surface step CH3OH* + F* → CH3O* + HF* on an Mo(321) slab carrying 10.8 preadsorbed F atoms per nm², slab cell with a surface area of 1.11 nm² by harmonic transition-state theory on r²SCAN+rVV10//rev-vdW-DF2 (remark: the same calculation in rev-vdW-DF2 missed its lab check on clean surfaces' barriers) -> log10 of the forward rate constant in s⁻¹ (200 °C, per site at unit coverages) 11.1, log10 of the forward rate constant in s⁻¹ (300 °C, per site at unit coverages) 11.5, log10 of the forward rate constant in s⁻¹ (400 °C, per site at unit coverages) 11.7, log10 of the backward rate constant in s⁻¹ (300 °C, per site at unit coverages) 9.0
reaction Ir(C2H4)2(Cp)* → Ir(C2H4)(Cp)* + C2H4* on Ir(100) by harmonic transition-state theory on rev-vdW-DF2 (remark: this method missed its lab check on barriers) -> log10 of the forward rate constant in s⁻¹ (200 °C) -0.5, log10 of the forward rate constant in s⁻¹ (300 °C) 2.2, log10 of the forward rate constant in s⁻¹ (400 °C) 4.1, log10 of the reaction probability per collision from the gas (300 °C) -1.3